DFT (PBEsol) run on K₆Si₂O₇ [P2₁/c], neutral H interstitial defect, 30-atom simulation cell finished: cell spin magnetic moment = 0.944 μB, highest spin moment of any atom = 0.052 μB
DFT (PBE) run on AlBN₂ [P3m1], Pb-for-Al substitution, on 1 of 9 sublattice sites finished: cell spin magnetic moment = 1 μB, highest spin moment of any atom = 0.258 μB
PBE+D3(BJ) run on In₄Se₃S [P3m1], Bi-for-Se substitution (site 1 of 3), on 1 of 12 sublattice sites (remark: doubtful) finished: cell spin magnetic moment = 0.346 μB, highest spin moment of any atom = 0.083 μB
revTPSS run on MnPS₃ [C2/m], neutral H interstitial defect, 30-atom simulation cell (remark: doubtful) finished: cell spin magnetic moment = 0.020 μB, highest spin moment of any atom = 4.151 μB
mBJ run on ScGaO3 [R3c], N substituting for O, 16.7% N finished: cell spin magnetic moment = 1 μB, highest spin moment of any atom = 0.592 μB
AM05 run on Al₂PAs [Pm], S-for-P substitution (site 1 of 3), 16.7% S substitution (remark: doubtful) finished: cell spin magnetic moment = 0.401 μB, highest spin moment of any atom = 0.015 μB
PBE+D3(BJ) run on Bi₃SbSTe₅ [P1], neutral Bi-site vacancy (site 2 of 3), 30-atom simulation cell (remark: doubtful: the moment doesn't fit the electron count, so bands are partly filled on this k-mesh) finished: cell spin magnetic moment = 0.636 μB, highest spin moment of any atom = 0.098 μB
rVV10 run on SnSiS₄ [P-4m2], Br-for-S substitution (next to 2 Si), on 1 of 16 sublattice sites (remark: doubtful) finished: cell spin magnetic moment = 0.333 μB, highest spin moment of any atom = 0.040 μB
r2SCAN meta-GGA run on rhodochrosite (MnCO₃), neutral Mn-site vacancy, 40-atom simulation cell finished: cell spin magnetic moment = 3 μB, highest spin moment of any atom = 4.574 μB
r2SCAN meta-GGA run on In2Ga3AsN4 [P1], Be substituting for Ga (site 1 of 3), 1 in 9 finished: cell spin magnetic moment = 1 μB, highest spin moment of any atom = 0.189 μB
MS2 run on GeSi3 [C2], neutral F interstitial, 24-atom cell (remark: doubtful) finished: cell spin magnetic moment = 0.000 μB, highest spin moment of any atom = 0.000 μB
DFT (PBEsol) run on W₃MoO₁₂ [P4], N-for-O substitution (site 6 of 6), on 1 of 24 sublattice sites (remark: doubtful) finished: cell spin magnetic moment = 1 μB
DFT (PBE) run on TiSiO₄ [Pnc2], vanadium-for-Ti substitution, on 1 of 4 sublattice sites finished: cell spin magnetic moment = 1 μB
HSE06 hybrid DFT run on In₃Al₃As₂Sb₄ [P3m1], neutral Al-site vacancy (site 2 of 3), 48-atom simulation cell (remark: doubtful) finished: cell spin magnetic moment = 0.500 μB, highest spin moment of any atom = 0.059 μB
vdW-DF-C09 run on MgSn₃Zn₂O₆ [Pm], neutral O-site vacancy (next to 3 Sn and 1 Zn), 24-atom simulation cell finished: cell spin magnetic moment = 0.001 μB, highest spin moment of any atom = 0.000 μB
r2SCAN meta-GGA run on Ni [Fm-3m], Au substituting for Ni, 1 in 27 (remark: doubtful) finished: cell spin magnetic moment = 17.95 μB
DFT (PBE) run on RuSeTe [Pmn2₁], neutral Ru-on-Se antisite defect, 24-atom simulation cell finished: cell spin magnetic moment = 2 μB, highest spin moment of any atom = 1.080 μB
DFT (PBEsol) run on LiGeTaO₅ [C2/c], Ga-for-Ge substitution, on 1 of 4 sublattice sites finished: cell spin magnetic moment = 1 μB, highest spin moment of any atom = 0.179 μB
rSCAN run on MgZnSe2 [P-4m2], Fe substituting for Mg, 25% Fe finished: cell spin magnetic moment = 4 μB, highest spin moment of any atom = 3.340 μB
DFT (PBEsol) run on GeSi₅N₈ [I-4], Ga-for-Si substitution (site 2 of 2), on 1 of 20 sublattice sites finished: cell spin magnetic moment = 1 μB, highest spin moment of any atom = 0.056 μB
DFT (PBEsol) run on beta-Ge₃N₄ [P6₃/m], Al-for-Ge substitution, on 1 of 12 sublattice sites (remark: doubtful) finished: cell spin magnetic moment = 0.157 μB, highest spin moment of any atom = 0.141 μB
DFT (PBEsol) run on SnGe₃Si₂N₈ [Pm], C-for-N substitution (site 1 of 8), 6.25% C substitution finished: cell spin magnetic moment = 1 μB, highest spin moment of any atom = 0.230 μB
DFT (PBE) run on GeSi2N4 [P21/m], neutral Ge vacancy, 28-atom cell finished: cell spin magnetic moment = 4 μB
SCAN run on SnSiO₄ [P-42₁m], neutral Sn-site vacancy, 24-atom simulation cell finished: cell spin magnetic moment = 4 μB, highest spin moment of any atom = 0.498 μB